When interstitial phosphorus just below the scandium-terminated (010) surface of ScSi (axes c < a < b, 1.7×10¹⁴ P atoms/cm², most stable site 2.15–4.3 Å deep) is calculated with rev-vdW-DF2, the height of P above the clean surface's top atoms is -3.32 Å, the distance from P to the nearest Si is 2.33 Å, the distance from P to the nearest Sc is 2.38 Å and the Bader charge of P is -1.59 e.